amorphous InGaZnO4 of low density (5.53 g/cm³), O atom (bonded to 4 In; 3.87 Å from the defect) at an O vacancy (charge 0; the missing O was bonded to 1 In, 2 Ga and 1 Zn; nearest metals Zn at 1.5 Å, Ga at 1.7 Å, Ga at 2.3 Å, In at 2.4 Å and Ga at 3.7 Å) by r2SCAN (remark: such values missed their lab check; a learned potential made the glass) => ¹⁷O C_Q -2.81 MHz, EFG tensor asymmetry 0.47
amorphous In-Ga-Zn oxide (In:Ga:Zn = 2:1:1), O atom (bonded to 2 In and 1 Ga; 2.68 Å from the defect) at an O vacancy holding two H (charge 0; as two H on metals; the missing O was bonded to 2 Ga and 1 Zn; nearest metals Ga at 1.9 Å, Zn at 1.9 Å, Ga at 2.2 Å, Ga at 2.8 Å and In at 3.6 Å) by HSE06 on r2SCAN geometries (remark: such values missed their lab check; a learned potential made the glass; includes a lasting rearrangement of the glass) => ¹⁷O C_Q 5.85 MHz
amorphous phase of In-Ga-Zn-O with 1:1:2 cation stoichiometry, O atom (bonded to 2 In and 1 Zn at 2.00 to 2.05 Å), quenched, defect-free, sample ID 5 by HSE06 on r2SCAN geometries (remark: such values missed their lab check; a learned potential made the glass; the sign means little, as η is near 1) => ¹⁷O C_Q 2.80 MHz
a-InGaO (In:Ga = 3:1), O atom (bonded to 2 In and 1 Ga; 3.85 Å from the defect) at interstitial H (charge +1; as a hydroxyl; nearest metals In at 2.4 Å, Ga at 2.6 Å, In at 2.7 Å, In at 2.9 Å and Ga at 3.2 Å) by HSE06 on r2SCAN geometries (remark: such values missed their lab check; a learned potential made the glass) => ¹⁷O C_Q 6.13 MHz
amorphous Ga-Zn oxide (Ga:Zn = 2:1), O atom (bonded to 3 Ga at 1.86 to 1.92 Å), defect-free, quenched sample 2 by r2SCAN with semicore states (remark: such values missed their lab check; a learned potential made the glass) => ¹⁷O C_Q 5.24 MHz
amorphous phase of In-Ga-Zn-O with 2:1:2 cation stoichiometry, O atom (bonded to 1 In, 1 Ga and 1 Zn; 2.68 Å from the defect) at interstitial H (charge -1; as H on metal; nearest metals In at 1.8 Å, In at 2.0 Å, In at 3.0 Å, Ga at 3.0 Å and Zn at 3.2 Å) by r2SCAN (remark: such values missed their lab check; a learned potential made the glass; usually not the lowest form at this charge) => ¹⁷O C_Q -5.52 MHz, EFG tensor asymmetry 0.76
amorphous phase of In-Ga-Zn-O with 3:2:1 cation stoichiometry, O atom (bonded to 2 In and 1 Ga; 2.84 Å from the defect) at interstitial H (charge -1; as H on metal; nearest metals Ga at 1.6 Å, In at 2.5 Å, In at 2.7 Å, Ga at 3.2 Å and Ga at 3.3 Å) by LAK on r2SCAN geometries (remark: such values missed their lab check; a learned potential made the glass; usually not the lowest form at this charge; includes a lasting rearrangement of the glass) => ¹⁷O C_Q 3.26 MHz
amorphous phase of In-Ga-Zn-O with 1:1:4 cation stoichiometry, O atom (bonded to 4 Zn at 1.94 to 1.97 Å), quenched, defect-free, sample ID 3 by HSE06 on r2SCAN geometries (remark: such values missed their lab check; a learned potential made the glass) => ¹⁷O C_Q -2.37 MHz
amorphous phase of In-Ga-Zn-O with 1:3:2 cation stoichiometry, O atom (bonded to 1 Ga and 2 Zn; 3.61 Å from the defect) at interstitial H (charge +1; as a hydroxyl; nearest metals Zn at 2.4 Å, Zn at 2.5 Å, Ga at 2.6 Å, Zn at 2.7 Å and In at 2.7 Å) by LAK on r2SCAN geometries (remark: such values missed their lab check; a learned potential made the glass) => ¹⁷O C_Q 5.14 MHz
a-InZnO (In:Zn = 1:1), O atom (bonded to 3 In; 2.67 Å from the defect) at interstitial H (charge +1; as a hydroxyl; nearest metals Zn at 2.4 Å, Zn at 2.6 Å, In at 2.6 Å, In at 2.8 Å and In at 3.0 Å) by r2SCAN (remark: such values missed their lab check; a learned potential made the glass) => ¹⁷O C_Q 5.17 MHz, EFG tensor asymmetry 0.17
amorphous phase of In-Ga-Zn-O with 2:3:1 cation stoichiometry, O atom (bonded to 3 In; 3.95 Å from the defect) at an O vacancy (charge +2; the missing O was bonded to 1 In and 2 Ga; nearest metals In at 2.2 Å, Ga at 2.2 Å, Ga at 2.3 Å, In at 3.4 Å and Zn at 3.4 Å) by HSE06 on r2SCAN geometries (remark: such values missed their lab check; a learned potential made the glass) => ¹⁷O C_Q 5.69 MHz
amorphous In-Ga-Zn oxide (In:Ga:Zn = 4:1:1), O atom (bonded to 2 In and 1 Ga at 1.84 to 2.07 Å), defect-free, quenched sample 2 by LAK on r2SCAN geometries (remark: such values missed their lab check; a learned potential made the glass) => ¹⁷O C_Q 5.01 MHz